Computed values

According to HISS, the point defect Ag_{Al} in AlN (aluminum nitride) (spin magnetic moments of 1 and 0 μB in charge states -1 and -2, respectively) (remark: such values missed their lab check) has a luminescence band width at 0 K for capture of an electron by the defect with charge -1 of 0.49 eV and a PL band width W(0 K) for hole capture by the -2 state of 0.49 eV.
At the RPBE//rev-vdW-DF2 level, the reaction CH3CH(CH3)OH* → CH3CH(CH2)OH* + H* on Ir(111) precovered with 1.9 (Cp) per nm² (1.61 nm² cell) (remark: the layer has a lower arrangement that the search missed) shows an apparent activation barrier, referenced to the gas-phase reactant of 1.52 eV.
According to r²SCAN+rVV10 on rescaled r²SCAN geometries, the point defect C_{i} in hexagonal NbSi2 (niobium disilicide) (#180) (most favorable site, C 4-fold coordinated to Si, μ_C referenced to CH4 consumed and H2 formed) (remark: not checked against measurements) has a dissolution energy neglecting zero-point vibrations of 4.00 eV and a dissolution energy with r2SCAN zero-point correction of 3.42 eV.
According to r²SCAN+rVV10, the reaction N-Al(NH2)(OiPr)* + NH3 → N-Al(NH2)2* + iPrOH (co-reactant's ligand exchange; following N-H* + AlMe2(OiPr) → N-AlMe(OiPr)* + CH4 and then N-AlMe(OiPr)* + NH3 → N-Al(NH2)(OiPr)* + CH4; the grafted Al is bonded to one N and two NH2 of the surface) on (0001) surface of β-Si3N4 covered with NH2 (6.0 nm⁻²) and NH (6.0 nm⁻²) (1.50 nm² supercell) has a ΔZPE‡ relative to the separated reactants of 0.08 eV and a ZPE correction to the reaction energy from separated reactants to separated products of 0.03 eV.
According to LAK ΔSCF on r²SCAN geometries, an O atom (neighbours Ga at 1.84 Å (which has 4 O), Zn at 1.94 Å (4 O), In at 2.13 Å (5 O); 2.44 Å from the defect) at an O vacancy with one H 2.4 Å away (charge -1; as H on metal; the missing O was bonded to 2 In, 1 Ga and 1 Zn; the metals nearest to the vacant site are In at 1.5 Å, In at 1.8 Å, Zn at 2.6 Å, Ga at 2.9 Å and Zn at 3.7 Å) in amorphous InGaZnO_x (In/Ga/Zn molar ratio 5/1/3) (remark: not checked against measurements; a learned potential made the glass; it may ionize in a larger cell; metals trap two of the electrons, and in HSE06 such forms are almost never as stable as charge +1; without the cell's charged background, about 0.2 eV higher per unit of positive charge) has an O 1s XPS binding energy shift vs. the mean over O atoms in the defect-free film of -0.37 eV.
At the RPBE level, an isolated Mn adatom on Cu(110) under 3% biaxial tensile strain (remark: not checked against measurements; the adatom is metastable, as it's lower once it enters or rearranges the surface) shows an adatom migration barrier for hopping in the most favourable direction of 0.117 eV, an adatom migration barrier for hopping in the second most favourable direction of 1.006 eV and a barrier for replacement of a surface-layer atom by the adatom (exchange process) of 0.188 eV.
At the RPBE//rev-vdW-DF2 level, MoO2Cl2(ads) on B-precovered Mo(321) with an B areal density of 16.2 × 10^14 cm⁻² (surface cell area 1.11 nm²) (remark: the same calculation in rev-vdW-DF2 missed its lab check on clean surfaces; it may split as it lands; an adsorbed state may be short-lived; the search may have missed a lower arrangement of the layer) shows an adsorption energy difference from the bare surface (positive if weaker) of 2.26 eV.
At the DFT-HSE06 level, the point defect Ru_{i} in cubic ordered In0.25Al0.75P (#215) (atomically ordered alloy, each species in equilibrium with its pure elemental phase) (remark: a lower state may be missing; a hybrid suits this metal reservoir poorly; not checked against measurements) shows a midgap formation energy of 2.02 eV, a ground-state defect charge for E_F − E_V = E_g/2 of 1 e, a charge-state +2 formation energy (E_F at the VB maximum) of 0.10 eV, a charge-state +1 formation energy (E_F at the VB maximum) of 0.82 eV, a charge-state 0 formation energy (E_F at the VB maximum) of 2.07 eV and a charge-state -1 formation energy (E_F at the VB maximum) of 4.17 eV.
According to DD-PBE0 on HSE06 geometries, the (La_{Hf}–F_{O}) defect complex in ferroelectric orthorhombic hafnium oxide (charge -1, spin 1/2, on the O site with 3 Hf at a mean 2.10 Å, about C1 symmetry, nucleus: Hf with 6 O at 2.07 to 2.40 Å and 1 F at 2.15 Å, with the most spin) (remark: this charge is never the stable one; the electron may be partly the host's own) has a Voronoi spin population of the atom of 0.274 electrons.
At the r²SCAN with a full core hole level, an O atom (neighbours Ga at 1.83 Å (which has 5 O), Ga at 1.89 Å (5 O), In at 2.24 Å (6 O)) in amorphous In-Ga-Zn oxide (In:Ga:Zn = 1:2:1) (defect-free, quenched sample 8, 1 eV broadening, energy scale calibrated to ZnO's measured peak) (remark: not checked against measurements; a learned potential made the glass) shows an O K-edge absorption cross section at the 1st of 2 peaks of 0.96 Mb and a X-ray absorption cross-section σ at the 2nd of 2 O K-edge peaks of 1.08 Mb.
At the LAK on r²SCAN geometries level, In2O3:Ge (Ia-3, [Ge] = 4.8×10²⁰ cm⁻³, 1.56% of In sites) (neutral dopant in a periodic supercell, site coordinated by 6 O, undoped r2SCAN lattice parameters, site symmetry -3, without SOC) (remark: the same calculation in HSE06 missed its lab check; another form is close in energy, and other methods may prefer it) shows a calculated bandgap shift upon doping, measured between the host-like band edges of -0.052 eV.
According to DFT-r2SCAN, an O atom (bonded to 1 In and 3 Zn; 3.09 Å from the defect) at an O vacancy holding two H (charge 0; as two H on metals; the missing O was bonded to 2 In and 2 Zn; nearest metals Zn at 1.9 Å, In at 2.4 Å, Zn at 2.6 Å, In at 2.8 Å and Zn at 3.0 Å) in amorphous In-Zn-O with In:Zn = 1:2 (remark: such values missed their lab check; a learned potential made the glass) has a ¹⁷O quadrupolar coupling constant C_Q of -1.15 MHz and a quadrupolar asymmetry parameter η_Q of 0.70.
According to optB86b-vdW on r²SCAN geometries, dissolved Sb in cubic ScAl (#221) (Δμ_i ≤ 0 and vacancy E_f ≥ 0 as the only bounds on the rich limits, no limits from other compounds) (remark: the same calculation in r2SCAN missed its lab check; this route is in doubt) has an equilibrium activation energy Q for diffusion via Al vacancies in the Sc-rich limit, measured from its lowest-energy site of 2.59 eV and an Al-rich equilibrium activation enthalpy of diffusion via V_Al, with its most stable site as the zero of energy of 3.54 eV.
According to RPBE//r²SCAN+rVV10, the reaction Cu(NH3)2* + Cl* → Cu vacancy + CuCl(NH3)2(g) at a top Cu atom (originally bonded to 3 Cl) on CuCl (110) surface (1.60 nm² surface cell) (remark: not checked against measurements; a state is an ion pair, not a neutral adsorbed molecule; the whole slab distorted, so it may not be the real surface) has an energy change on desorption of the etch product of 1.04 eV.
At the RPBE//r²SCAN+rVV10 level, the reaction C2H5* + H* → C2H6(g) (recombinative desorption) at a threefold atom at the trench's edge and the dimer atom that it bears (In-C2H5 and As-H) on otherwise clean InAs(001)-β2(2×4) (2.96 nm² cell) (remark: not checked against measurements) shows a reaction energy to the separated products of -0.87 eV, a reaction energy ΔE before by-product desorption, products adsorbed of -0.67 eV and an energy required to desorb the gaseous product of -0.20 eV.
At the DFT-HSE06 level, V_O + N near the interface of a-HfO2 on a-Al2O3 (within non-crystalline Al2O3, 0.1 Å from interface no. 1) (remark: one site in one model) shows a net spin magnetic moment in charge state 0 of 1 μ_B, a shortest interatomic distance from the N atom to a bonded neighbour, Al, charge state 0 of 1.873 Å, an intrinsic atomic orbital charge, N atom, q = 0 of -0.73 e and a largest local magnetic moment by Hirshfeld analysis, on N, charge state 0 of 0.72 μ_B.